Computed values

compound & case & functional & remark & thermodynamic threshold energy at 0 K [eV] \\
\hline
the gas-phase dissociative ionization e⁻ + C2F5Br → CF2BrCF2 + F⁺ + 2 e⁻ & parent molecule: bromopentafluoroethane & CCSD(T)//ωB97X-D3(BJ) & - & 22.61 \\
electron-impact dissociative attachment of CHClBr$_{2}$ gas forming CHClBr and Br⁻ & - & PBE0-D3(BJ)//ωB97X-D3(BJ) & not checked against measurements & -0.81 \\
gas-phase dissociative ionization e⁻ + NiF(acac) → Ni(acac) + F⁺ + 2 e⁻ & acac: acetylacetonato & PBE0-D3(BJ)//ωB97X-D3(BJ) & not checked against measurements & 22.03 \\
gas-phase ion-pair formation e⁻ + AsCl2(NEtMe) → AsCl(NEtMe)⁺ + Cl⁻ + e⁻ & - & r2SCAN-D4//ωB97X-D3(BJ) & not checked against measurements & 6.43 \\